Within r2SCAN+DMFT at 600 K with a fixed double counting, HfMnCo₄Al₂ in P4/mmm, No. 123 (double counting: fixed, bands: r2scan, kelvin: 600) is found to have a relative change in resistivity for a tenfold reduction in the assumed scattering rate of 50 %.
Within r2SCAN+DMFT at 600 K with a fixed double counting, YCo2Ge in Pnma (double counting: fixed, bands: r2scan, kelvin: 600) is found to have a relative change in resistivity for a tenfold reduction in the assumed scattering rate of 51 %.
Ta7Fe9Sb8 in F-43m (double counting: fixed, bands: r2scan, kelvin: 600) was studied in r2SCAN+DMFT at 600 K with a fixed double counting, where its relative change in resistivity for a tenfold reduction in the assumed scattering rate equals 7 %, its paramagnetic-state power factor at 600 K from dynamical mean-field theory equals 0.9 μW/(cm K²) and its κ_el (DMFT, PM phase, T = 600 K) equals 0.3 W/m-K.
Within r2SCAN+DMFT at 600 K with a fixed double counting, V₂Fe₄GeSi in P4/mmm, No. 123 is found to have a relative change in resistivity for a tenfold reduction in the assumed scattering rate of 46 %.